With GGA-PBE, we obtain for a (110) thin film of KCl (roughly 8 Å in thickness, outermost K sites occupied by Na) a conduction band minimum below the vacuum level of 2.63 eV.

Calculations on CdZn2SSe2(010) surface (space group Cm) (4.1 Å thin film) with GGA-PBE yield a conduction band minimum below the vacuum level of 3.61 eV.

With LAK, we obtain for cubic GaAs(110) surface (8.0 Å thin film) a conduction band minimum below the vacuum level of 3.81 eV. As measured, it has an electron affinity of 4.07 eV (single crystal, (110) face, photoelectric threshold minus gap).

Calculations on wurtzite MgTe(10-10) surface (space group P6_3mc) (8.0 Å thin film) with DFT-LDA yield a conduction band minimum below the vacuum level of 3.86 eV.